Calculated properties

At the r2SCAN on PBEsol geometries level, Ti72W18N10 with an amorphous structure (melt-quench model) (remark: a learned potential made the glass) shows an approx. PDOS_Ti(E_F)/ΣPDOS(E_F) of 83 %, an approx. PDOS_W(E_F)/ΣPDOS(E_F) of 16 % and an approx. PDOS_N(E_F)/ΣPDOS(E_F) of 0.0 %.

At the PBEsol on HSE06 geometries level, the F_O-N_O associate in theta-alumina [C2/m, #12] (charge +1, spin 1/2, on the O site with 3 Al at a mean 1.83 Å and the O site with 3 Al at a mean 1.79 Å, about C1 symmetry, nucleus: Al with 3 O at 1.75 to 1.79 Å and 1 N at 1.83 Å, 1.83 Å from the atom with the most spin) (remark: the isotropic part lacks core polarization) shows an a_iso(²⁷Al) of -29.0 MHz and a b(²⁷Al) = (A_∥ − A_iso)/2 of -0.86 MHz.

According to r2SCAN+rVV10//rev-vdW-DF2, the reaction Mo((CH3)3CN)2Cl2* → Mo(CH3C(CH2)(CH3)N)((CH3)3CN)Cl2* + H* on Mo(110) precovered with 11.4 H per nm² (simulation cell of 1.75 nm² in the surface plane) (remark: the same calculation in rev-vdW-DF2 missed its lab check on clean surfaces' barriers) has an activation energy from the adsorbed reactant of 0.85 eV, an E_a,app (from the gas-phase reactant) of -3.96 eV and a TS energy shift, covered minus clean surface, gas-referenced of 1.43 eV.

According to r2SCAN with semicore states, a Zn atom (bonded to 4 O at 1.97 to 2.03 Å) in amorphous In-Ga-Zn-O (In:Ga:Zn = 5:1:6) (pristine, quenched model 6) (remark: such values missed their lab check; a learned potential made the glass) has a ⁶⁷Zn quadrupolar coupling constant C_Q of -8.8 MHz.

At the optB88-vdW on rev-vdW-DF2 geometries level, an ordered monolayer of the thiol C6H6S (R-SH → RS* + H*, R = phenyl, H* on a surface anion) on bare rutile TiO2(110) (remark: not checked against measurements; sensitive to the slab's thickness; a small difference, which magnifies errors; at one density or more, protons moved, so the layer isn't quite the equation's product) shows a reaction energy ΔE_r per molecule inserted into the monolayer (from 2.61 to 3.49 molecules/nm², negative if downhill) of -1.1 eV.

According to r2SCAN+rVV10, the reaction Si-O + HBr → Si-Br + H-O of one molecule with one Si-O bond in glassy SiO_x at x = 1.75 (Si40O70 structural model) (post-reaction structure for a 1.62 Å scissile bond chosen as representative, where the attacked silicon had 4 O ligands and the leaving oxygen bound 2 Si at 127° to the bond) (remark: the glass is a bond-switching model; the attacked bond doesn't fully break) has an interatomic distance from the attacked Si center to the leaving-group O of 2.02 angstrom, a Si–Br_mol distance at the attacked Si of 2.29 angstrom, a Br(molecule)–H(transferred) distance of 3.14 angstrom and an interatomic distance between the departing O and the migrating H of 0.99 angstrom.

At the LAK on r2SCAN geometries level, an O atom (bonded to 3 In and 1 Zn at 1.96 to 2.22 Å) in amorphous In-Ga-Zn-O (In:Ga:Zn = 3:2:1) (pristine, quenched model 5) (remark: such values missed their lab check; a learned potential made the glass) shows a ¹⁷O quadrupolar coupling constant C_Q of 1.69 MHz.

According to a mean-field microkinetic model on optB88-vdW//rev-vdW-DF2 (worse than guessing on published processes), the [Cu(Me-amd)]2 + CH3CH2OH thermal ALD process for Cu on Cu(111) (doses: 10 Pa for 2 s then 100 Pa for 10 s, with 5 s purges, Me-amd: N,N'-dimethylacetamidinate) (remark: this model missed its lab check; the precursor already loosens a ligand as it lands; the model has no sink for the precursor's carbon, so any that stays limits growth; unlimited, CVD-like growth from an endless supply of gas; not yet steady) has a net Cu growth per cycle at 200 °C of 31 atoms/nm².

According to ωB97X-D3(BJ), an intermediate of the gas-phase protolysis Nb(OH)3Cl2 + H2O → Nb(OH)4Cl + HCl (singlet, whose only reacting bonds are the old H-O and the new Nb-O) has a H-Cl bond distance (bond that forms during the reaction) of 1.91 angstrom and a H–Cl Mayer BO (bond made in the reaction) of 0.27.

At the LAK on r2SCAN geometries level, an In atom (bonded to 5 O; 3.73 Å from the defect) at an O vacancy with one H 4.0 Å away (charge -1; as H on metal; the missing O was bonded to 2 Ga and 2 Zn; the metals nearest to the vacant site are Ga at 1.3 Å, Zn at 1.8 Å, Zn at 2.0 Å, Zn at 3.1 Å and Ga at 3.6 Å) in amorphous In-Ga-Zn-O (In:Ga:Zn = 1:3:6) (remark: such values missed their lab check, which had only other elements; a learned potential made the glass; metals trap two of the electrons, and in HSE06 such forms are almost never as stable as charge +1; includes a lasting rearrangement of the glass) shows a ¹¹⁵In quadrupole coupling C_Q (eQV_zz/h) of 248 MHz.

According to r2SCAN+rVV10, t-PbZr0.5Ti0.5O3(001) (space group P4mm) between Co-terminated CoAl(001) electrodes in short circuit (17 cation planes thick, ending in (Zr,Ti)O2, ordered alloy, CsCl-type CoAl strained to fit the film, abrupt single-domain model, planes counted from the interface that the polarization points away from) (remark: not checked against measurements) has an out-of-plane polar cation–anion displacement in cation layer 13 of 0.32 angstrom, an out-of-plane polar cation–anion displacement in cation layer 14 of 0.42 angstrom, an out-of-plane polar cation–anion displacement in cation layer 15 of 0.32 angstrom, an out-of-plane polar cation–anion displacement in cation layer 16 of 0.41 angstrom and an out-of-plane polar cation–anion displacement in cation layer 17 of 0.28 angstrom.

According to G0W0@ωB97X-D3(BJ)//ωB97X-D3(BJ), gaseous VMe3 (name: trimethylvanadium) (remark: not checked against measurements) has a binding energy of occupied level 1, counted from the highest, with levels of like energy grouped of 8.6 eV, a binding energy of occupied level 2, counted from the highest, with levels of like energy grouped of 9.4 eV, a binding energy of occupied level 3, counted from the highest, with levels of like energy grouped of 9.6 eV, a binding energy of occupied level 4, counted from the highest, with levels of like energy grouped of 10.4 eV, a binding energy of occupied level 5, counted from the highest, with levels of like energy grouped of 10.4 eV and a binding energy of occupied level 6, counted from the highest, with levels of like energy grouped of 13.4 eV.

At the HSE06 ΔSCF on r2SCAN+rVV10 geometries level, a surface O atom (bonded to Zn and Ga, and to Al of the adsorbate; 1.0 Å below the adsorbate-free surface's top heavy atom) beside the adsorbed product of the step O-H* + O-AlMe(OiPr)* → (O)2Al(OiPr)* + CH4 (earlier: AlMe2(OiPr) monomer binds at O-H and loses Me as CH4) on non-crystalline InGaZnO4 carrying 6.9 OH per nm² of surface (surface concentration Γ = 0.86 nm⁻²) (remark: its lab check passed, but had no case like this; one small patch, and a learned potential made the glass; the surface is metastable, as it has a lower form; the product may have lower forms) shows a binding energy E_b of the oxygen 1s level with respect to the vacuum level of the surface without adsorbates (calibrated to one measured line) of 535.30 eV and an E_B(O 1s) − E_B(substrate O 1s) of 0.76 eV.

According to r2SCAN-D4/SMD//B3LYP-D4, the aqueous SiF3-OSiH3 + OH⁻ reaction (Si–O cleavage, SiO2 cluster model) (no further explicit waters, etchant at 1 mol/L, associative path) (remark: this method missed its lab check; with so few waters the barrier may be far off) has an activation free energy at 25 °C (largest rise from the reactants or any earlier minimum) of 85.0 kJ mol⁻¹ and a decadic logarithm of the Eyring–Polanyi rate per bond in s⁻¹ at 25 °C with etchant at 1 mol dm⁻³ of -2.1.

At the r2SCAN on HSE06 geometries level, C on O's site next to Sc on Hf's site in monoclinic HfO2 [P21/c] (charge 0, spin 1/2, on the O site with 3 Hf at a mean 2.08 Å, about C1 symmetry, nucleus: Sc with 6 O at 2.11 to 2.22 Å and 1 C at 2.29 Å, part of the defect, 2.29 Å from the atom with the most spin) (remark: not checked against measurements) shows an eQV_zz/h at the ⁴⁵Sc nucleus of -9.41 MHz.

According to rev-vdW-DF2//r2SCAN+rVV10, the reaction Si2Cl6(g) → Si2Cl5* + Cl* (dissociative adsorption) at neighbouring atoms of two dimers in one row (bare Si and bare Si) on otherwise H-covered Si(001)-2×1 (2.36 nm² cell) (remark: r2SCAN+rVV10 missed its lab check on barriers) has a ΔE‡ (from the adsorbed state) of 0.02 eV, a saddle-point energy relative to the separated reactants of -0.53 eV, a reverse reaction barrier of 2.25 eV and an overall activation energy, largest rise from any state to a later one of 0.02 eV.